DFT results

According to LAK, rhombohedral Mg₂TiGeO₆ [R3, rhombohedral] has an electron band mass of 1.56 mₑ.